DFT results

We ran r2SCAN + harmonic transition-state theory on Nᵢ diffusion in V (space group Im3̄m, #229) (P_N₂ = 1 bar, hypothetical dilute solution with compound formation suppressed) (remark: this method missed its lab check on diffusivities; run without spin, though r2SCAN would give the crystal moments; beyond the dilute limit, so only a formal value) and found that its log10 permeability in atoms/(m·s) at 100 °C is 42.2, its log10 permeability in atoms/(m·s) at 400 °C is 31.4 and its log10 permeability in atoms/(m·s) at 800 °C is 26.5. When Bᵢ diffusion in Ru (space group P6₃/mmc, #194) (along the [001] axis of most rapid transport, exposed to B₂H₆ and H₂ at 1 bar each, treated as a dilute solid solution with no compound precipitation) is calculated with PBEsol + harmonic transition-state theory on rescaled r2SCAN geometries and vibrations (remark: the same calculation in r2SCAN missed its lab check on diffusivities; beyond the dilute limit, so only a formal value), the log10 permeability in atoms/(m·s) at 400 °C is 7.3 and the log10 permeability in atoms/(m·s) at 800 °C is 15.0. We ran r2SCAN+rVV10 + harmonic transition-state theory on rescaled r2SCAN geometries and vibrations on Oᵢ diffusion in ScAl (space group Pm3̄m, #221) (P_O₂ = 1 bar, hypothetical dilute solution with compound formation suppressed) (remark: not checked against measurements; beyond the dilute limit, so only a formal value) and found that its log10 permeability in atoms/(m·s) at 100 °C is 54.2, its log10 permeability in atoms/(m·s) at 400 °C is 38.1 and its log10 permeability in atoms/(m·s) at 800 °C is 30.7. We ran r2SCAN + harmonic transition-state theory on Sᵢ diffusion in Cu (space group Fm3̄m, #225) (P_S₂ = 1 bar, hypothetical dilute solution with compound formation suppressed) (remark: not checked against measurements; the small cell strains the saddle, raising its energy) and found that its log10 permeability in atoms/(m·s) at 100 °C is -19.0, its log10 permeability in atoms/(m·s) at 400 °C is -2.5 and its log10 permeability in atoms/(m·s) at 800 °C is 5.2. We ran RPBE + harmonic transition-state theory on rescaled r2SCAN geometries and vibrations on Clᵢ diffusion in Al₃Sc (space group Pm3̄m, #221) (P_Cl₂ = 1 bar, hypothetical dilute solution with compound formation suppressed) (remark: not checked against measurements) and found that its log10 permeability in atoms/(m·s) at 100 °C is -34.8, its log10 permeability in atoms/(m·s) at 400 °C is -11.3 and its log10 permeability in atoms/(m·s) at 800 °C is -0.3. When F migration by the interstitial mechanism in W (space group Im-3m) (under 1 bar of F2, as if the solution stayed dilute and no compound formed) is calculated with PBEsol + harmonic transition-state theory on rescaled r2SCAN geometries and vibrations (remark: not checked against measurements), the log10 permeability in atoms/(m·s) at 100 °C is -26.7, the log10 permeability in atoms/(m·s) at 400 °C is -6.9 and the log10 permeability in atoms/(m·s) at 800 °C is 2.4. When Nᵢ diffusion in TiSi (space group Pnma, #62) (along the [010] axis of most rapid transport, exposed to NH₃ and H₂ at 1 bar each, treated as a dilute solid solution with no compound precipitation) is calculated with r2SCAN+rVV10 + harmonic transition-state theory on rescaled r2SCAN geometries and vibrations (remark: not checked against measurements), the log10 permeability in atoms/(m·s) at 100 °C is -4.7, the log10 permeability in atoms/(m·s) at 400 °C is 7.9 and the log10 permeability in atoms/(m·s) at 800 °C is 14.0. We ran RPBE + harmonic transition-state theory on rescaled r2SCAN geometries and vibrations on Cl migration by the interstitial mechanism in NiSi (space group Pnma) (at rest Cl takes a site of Si and pushes that atom out, in the fastest direction, along [010], under 1 bar of Cl2, as if the solution stayed dilute and no compound formed) (remark: not checked against measurements; the small cell strains the interstitial, raising its energy; the small cell strains the saddle, raising its energy; one saddle of the network is mostly a move of host atoms, with an assumed prefactor; an unconverged hop may be higher; a lower path may have been missed; reaching this path from the most stable site may cost more) and found that its log10 permeability in atoms/(m·s) at 100 °C is -64.3, its log10 permeability in atoms/(m·s) at 400 °C is -27.8 and its log10 permeability in atoms/(m·s) at 800 °C is -10.7. We ran PBEsol + harmonic transition-state theory on rescaled RPBE geometries and vibrations on Cᵢ diffusion in Ni (space group Fm3̄m, #225) (FM, p(CH₄) = p(H₂) = 1 bar, dilute limit assumed, compound formation neglected) (remark: the same calculation in RPBE missed its lab check on diffusivities; beyond the dilute limit, so only a formal value) and found that its log10 permeability in atoms/(m·s) at 800 °C is 13.5. We ran r2SCAN+rVV10 + harmonic transition-state theory on rescaled r2SCAN geometries and vibrations on Bᵢ diffusion in RhAl (space group Pm3̄m, #221) (exposed to B₂H₆ and H₂ at 1 bar each, extrapolated from infinite dilution, ignoring compound formation) (remark: not checked against measurements) and found that its log10 permeability in atoms/(m·s) at 100 °C is -35.1, its log10 permeability in atoms/(m·s) at 400 °C is -7.1 and its log10 permeability in atoms/(m·s) at 800 °C is 6.0. When Cᵢ diffusion in Pt (space group Fm3̄m, #225) (exposed to CH₄ and H₂ at 1 bar each, extrapolated from infinite dilution, ignoring compound formation) is calculated with RPBE + harmonic transition-state theory on rescaled r2SCAN geometries and vibrations (remark: the same calculation in r2SCAN missed its lab check on diffusivities; run without spin, though r2SCAN would give the crystal moments), the log10 permeability in atoms/(m·s) at 100 °C is -20.8, the log10 permeability in atoms/(m·s) at 400 °C is 0.9 and the log10 permeability in atoms/(m·s) at 800 °C is 11.2. We ran r2SCAN+rVV10 + harmonic transition-state theory on rescaled r2SCAN geometries and vibrations on Cᵢ diffusion in Pd (space group Fm3̄m, #225) (exposed to CH₄ and H₂ at 1 bar each, extrapolated from infinite dilution, ignoring compound formation) (remark: the same calculation in r2SCAN missed its lab check on diffusivities; run without spin, though r2SCAN would give the crystal moments; beyond the dilute limit, so only a formal value) and found that its log10 permeability in atoms/(m·s) at 800 °C is 16.5. We ran r2SCAN + harmonic transition-state theory on Oᵢ diffusion in TiB₂ (space group P6/mmm, #191) (1 bar O₂ atmosphere, fastest transport direction, lying in the (001) plane, ideal dilute solution assumed, compound formation excluded) (remark: not checked against measurements) and found that its log10 permeability in atoms/(m·s) at 100 °C is -26.7, its log10 permeability in atoms/(m·s) at 400 °C is -7.1 and its log10 permeability in atoms/(m·s) at 800 °C is 2.0. We ran RPBE + harmonic transition-state theory on rescaled r2SCAN geometries and vibrations on Cᵢ diffusion in Ni₃Al (space group Pm3̄m, #221) (exposed to CH₄ and H₂ at 1 bar each, extrapolated from infinite dilution, ignoring compound formation) (remark: not checked against measurements; run without spin, though r2SCAN would give the crystal moments) and found that its log10 permeability in atoms/(m·s) at 100 °C is -17.2. We ran r2SCAN+rVV10 + harmonic transition-state theory on rescaled r2SCAN geometries and vibrations on Sᵢ diffusion in NiAl (space group Pm3̄m, #221) (exposed to H₂S and H₂ at 1 bar each, extrapolated from infinite dilution, ignoring compound formation) (remark: not checked against measurements; the small cell strains the saddle, raising its energy) and found that its log10 permeability in atoms/(m·s) at 100 °C is -43.7, its log10 permeability in atoms/(m·s) at 400 °C is -15.4 and its log10 permeability in atoms/(m·s) at 800 °C is -2.1. We ran r2SCAN+rVV10 + harmonic transition-state theory on rescaled r2SCAN geometries and vibrations on Nᵢ diffusion in Hf (space group P6₃/mmc, #194) (fastest diffusion direction, nearly isotropic, p(NH₃) = p(H₂) = 1 bar, assuming a dilute solution and no compound formation) (remark: the same calculation in r2SCAN missed its lab check on diffusivities; beyond the dilute limit, so only a formal value) and found that its log10 permeability in atoms/(m·s) at 100 °C is 36.4, its log10 permeability in atoms/(m·s) at 400 °C is 30.8 and its log10 permeability in atoms/(m·s) at 800 °C is 28.5. We ran r2SCAN+rVV10 + harmonic transition-state theory on rescaled r2SCAN geometries and vibrations on Oᵢ diffusion in Ti₂AlC (space group P6₃/mmc, #194) (1 bar O₂ atmosphere, fastest transport direction, lying in the (001) plane, ideal dilute solution assumed, compound formation excluded) (remark: not checked against measurements; one saddle of the network is mostly a move of host atoms, with an assumed prefactor; reaching this path from the most stable site may cost more; beyond the dilute limit, so only a formal value) and found that its log10 permeability in atoms/(m·s) at 100 °C is 54.2, its log10 permeability in atoms/(m·s) at 400 °C is 38.0 and its log10 permeability in atoms/(m·s) at 800 °C is 30.6. When Fᵢ diffusion in TaSi₂ (space group P6₂22, #180) (fastest diffusion direction, nearly isotropic, p(HF) = p(H₂) = 1 bar, assuming a dilute solution and no compound formation) is calculated with RPBE + harmonic transition-state theory on rescaled r2SCAN geometries and vibrations (remark: not checked against measurements), the log10 permeability in atoms/(m·s) at 100 °C is -43.3, the log10 permeability in atoms/(m·s) at 400 °C is -16.1 and the log10 permeability in atoms/(m·s) at 800 °C is -3.5. We ran r2SCAN + harmonic transition-state theory on Oᵢ diffusion in HfN (space group Fm3̄m, #225) (exposed to H₂O and H₂ at 1 bar each, extrapolated from infinite dilution, ignoring compound formation) (remark: not checked against measurements) and found that its log10 permeability in atoms/(m·s) at 100 °C is -32.5, its log10 permeability in atoms/(m·s) at 400 °C is -8.8 and its log10 permeability in atoms/(m·s) at 800 °C is 2.3. When H migration by the interstitial mechanism in Ta2C (space group P-3m1) (no tunneling, in the fastest direction, within the (001) plane, under 1 bar of H2, as if the solution stayed dilute and no compound formed) is calculated with RPBE + harmonic transition-state theory on rescaled r2SCAN geometries and vibrations (remark: not checked against measurements), the log10 permeability in atoms/(m·s) at 100 °C is 14.1, the log10 permeability in atoms/(m·s) at 400 °C is 16.3 and the log10 permeability in atoms/(m·s) at 800 °C is 17.3. When Cl migration by the interstitial mechanism in Ir (space group Fm-3m) (under 1 bar each of HCl and H2, as if the solution stayed dilute and no compound formed) is calculated with RPBE + harmonic transition-state theory on rescaled r2SCAN geometries and vibrations (remark: not checked against measurements; the small cell strains the interstitial, raising its energy; the small cell strains the saddle, raising its energy), the log10 permeability in atoms/(m·s) at 100 °C is -132.5, the log10 permeability in atoms/(m·s) at 400 °C is -65.9 and the log10 permeability in atoms/(m·s) at 800 °C is -34.9. We ran PBEsol + harmonic transition-state theory on rescaled r2SCAN geometries and vibrations on O migration by the interstitial mechanism in NbAl3 (space group I4/mmm) (in the fastest direction, within the (001) plane, under 1 bar each of H2O and H2, as if the solution stayed dilute and no compound formed) (remark: not checked against measurements) and found that its log10 permeability in atoms/(m·s) at 100 °C is 0.8, its log10 permeability in atoms/(m·s) at 400 °C is 9.6 and its log10 permeability in atoms/(m·s) at 800 °C is 13.7. When F migration by the interstitial mechanism in PtAl2 (space group Fm-3m) (under 1 bar of F2, as if the solution stayed dilute and no compound formed) is calculated with RPBE + harmonic transition-state theory on rescaled r2SCAN geometries and vibrations (remark: not checked against measurements; a lower, broken-up form of the interstitial isn't counted; one hop wasn't confirmed by a DFT saddle, so a barrier may be higher; in at least one functional the barrier is too small to resolve; beyond the dilute limit, so only a formal value), the log10 permeability in atoms/(m·s) at 100 °C is 34.2, the log10 permeability in atoms/(m·s) at 400 °C is 27.1 and the log10 permeability in atoms/(m·s) at 800 °C is 23.8. We ran r2SCAN + harmonic transition-state theory on B migration by the interstitial mechanism in TiC (space group Fm-3m) (under 1 bar each of B2H6 and H2, as if the solution stayed dilute and no compound formed) (remark: not checked against measurements) and found that its log10 permeability in atoms/(m·s) at 100 °C is -15.5, its log10 permeability in atoms/(m·s) at 400 °C is 3.7 and its log10 permeability in atoms/(m·s) at 800 °C is 12.7. When Hᵢ diffusion in ZrC (space group Fm3̄m, #225) (tunneling neglected, 1 bar H₂, assuming a dilute solution and no compound formation) is calculated with r2SCAN + harmonic transition-state theory (remark: not checked against measurements), the log10 permeability in atoms/(m·s) at 100 °C is 1.1, the log10 permeability in atoms/(m·s) at 400 °C is 9.0 and the log10 permeability in atoms/(m·s) at 800 °C is 12.7. We ran RPBE + harmonic transition-state theory on rescaled r2SCAN geometries and vibrations on Br migration by the interstitial mechanism in TiSi2 (space group Fddd) (at rest Br takes a site of Si and pushes that atom out, with a the shortest axis and c the longest, in the fastest direction, along [001], under 1 bar of Br2, as if the solution stayed dilute and no compound formed) (remark: not checked against measurements; the small cell strains the saddle, raising its energy) and found that its log10 permeability in atoms/(m·s) at 100 °C is -69.5, its log10 permeability in atoms/(m·s) at 400 °C is -30.8 and its log10 permeability in atoms/(m·s) at 800 °C is -12.8. We ran PBEsol + harmonic transition-state theory on rescaled r2SCAN geometries and vibrations on F migration by the interstitial mechanism in TiAl3 (space group I4/mmm) (in the fastest direction, within the (001) plane, under 1 bar each of HF and H2, as if the solution stayed dilute and no compound formed) (remark: not checked against measurements) and found that its log10 permeability in atoms/(m·s) at 100 °C is -4.6, its log10 permeability in atoms/(m·s) at 400 °C is 5.4 and its log10 permeability in atoms/(m·s) at 800 °C is 10.1. We ran PBEsol + harmonic transition-state theory on rescaled r2SCAN geometries and vibrations on Oᵢ diffusion in CoAl (space group Pm3̄m, #221) (P_O₂ = 1 bar, hypothetical dilute solution with compound formation suppressed) (remark: not checked against measurements; run without spin, though r2SCAN would give the crystal moments; the barrier differs much at the rougher settings that chose the path) and found that its log10 permeability in atoms/(m·s) at 100 °C is 13.5, its log10 permeability in atoms/(m·s) at 400 °C is 15.4 and its log10 permeability in atoms/(m·s) at 800 °C is 16.3. We ran r2SCAN + harmonic transition-state theory on Arᵢ diffusion in TiN (space group Fm3̄m, #225) (at rest Ar takes a site of N and pushes that atom out, under 1 bar of Ar, as if the solution stayed dilute and no compound formed) (remark: not checked against measurements; the small cell strains the interstitial, raising its energy; the small cell strains the saddle, raising its energy) and found that its log10 permeability in atoms/(m·s) at 100 °C is -205.9, its log10 permeability in atoms/(m·s) at 400 °C is -107.3 and its log10 permeability in atoms/(m·s) at 800 °C is -61.6. We ran r2SCAN+rVV10 + harmonic transition-state theory on rescaled r2SCAN geometries and vibrations on Heᵢ diffusion in RuAl (space group Pm3̄m, #221) (He partial pressure 1 bar, ideal dilute solution model, compounds not considered) (remark: not checked against measurements; the barrier differs much at the rougher settings that chose the path) and found that its log10 permeability in atoms/(m·s) at 100 °C is -52.5, its log10 permeability in atoms/(m·s) at 400 °C is -21.7 and its log10 permeability in atoms/(m·s) at 800 °C is -7.4. When O migration by the interstitial mechanism in TaC (space group Fm-3m) (under 1 bar of O2, as if the solution stayed dilute and no compound formed) is calculated with r2SCAN+rVV10 + harmonic transition-state theory on rescaled r2SCAN geometries and vibrations (remark: not checked against measurements), the log10 permeability in atoms/(m·s) at 100 °C is -21.1, the log10 permeability in atoms/(m·s) at 400 °C is -3.8 and the log10 permeability in atoms/(m·s) at 800 °C is 4.3. When Oᵢ diffusion in Rh (space group Fm3̄m, #225) (P_O₂ = 1 bar, hypothetical dilute solution with compound formation suppressed) is calculated with RPBE + harmonic transition-state theory on rescaled r2SCAN geometries and vibrations (remark: the same calculation in r2SCAN missed its lab check on diffusivities), the log10 permeability in atoms/(m·s) at 100 °C is -20.2, the log10 permeability in atoms/(m·s) at 400 °C is -3.2 and the log10 permeability in atoms/(m·s) at 800 °C is 4.7.